Computed values

Q: What does r2SCAN meta-GGA give for a pair made of an arsenic dopant on a silicon site and a fluorine dopant on an oxygen site in quartz (SiO2) [P3221, #154] (charge 0, atom: F with 1 Si at 1.58 Å, part of the defect)?
A: The net Bader charge on F in the ground state is -0.84 e.

Q: What does r²SCAN on r²SCAN+rVV10 geometries give for a surface F atom (bonded to 2 Hf; 1.1 Å below the adsorbate-free surface's top heavy atom; one of 2 alike) beside intact adsorbed SiMe3Cl on fluorinated (-111) facet of m-HfO2 (θ_F = 18.3 nm⁻²) (adsorbate coverage of 0.76 per nm²) (remark: the surface is metastable, as it has a lower form; a bond of the surface opens)?
A: The F Bader charge (ground state) is -0.72 e, the Bader charge on core-ionised F, counting the hole's positive charge is 0.00 e and the initial-state ΔBE(F 1s) range across like atoms (max − min) is 0.48 eV.

Task: estimate the r²SCAN on r²SCAN+rVV10 geometries result for a surface F atom (bonded to Al of the adsorbate; 1.8 Å above the adsorbate-free surface's top heavy atom) beside reacted AlMe2(OiPr) (split into C4H10AlFO (with F from the slab, on F) and CH3 (on Si)) on β-Si3N4(0001) with 6.0 F and 6.0 NH per nm² (coverage 0.67 per nm²) (remark: other products may be lower).
Answer: F Bader charge (ground state) -0.87 e and Bader charge on core-ionised F, counting the hole's positive charge -0.01 e

Task: estimate the r²SCAN on r²SCAN+rVV10 geometries result for a surface F atom (bonded to Al, and to Hf of the adsorbate; 0.2 Å below the adsorbate-free surface's top heavy atom) beside intact adsorbed HfCl4 on amorphous Al2O3 with 7.2 F per nm² (coverage 0.90 per nm²) (remark: one small patch, and a learned potential made the glass; the surface is metastable, as it has a lower form; at best metastable, as a reacted form is lower).
Answer: F Bader charge (ground state) -0.84 e and Bader charge on core-ionised F, counting the hole's positive charge -0.04 e